DFT results

Crystal  Symmetry  Theory  Remark  ΔH_mix relative to SrI2 (P-62m) and CaI2 (P-62m) [meV/atom]
Sr2CaI6  P-62m  HSE06  doubtful: it includes the strain energy of another functional's geometry  -6.679